Simulation summary

Q: What does GGA-PBEsol give for rhombohedral K4ZnP2 (potassium zinc phosphide) (R-3m) (-0.5% equibiaxial strain in (0001)) (remark: doubtful)?
A: The static relative permittivity is 8.4.

Task: estimate the GGA-PBE result for Li2ZrMoO6 (R3).
Answer: static relative permittivity 36.7